Compound & Symmetry & Functional & Formation energy per atom [eV per atom] \\
\hline
InMgSrZn2 & #44 & DFT (r2SCAN) & -0.27 \\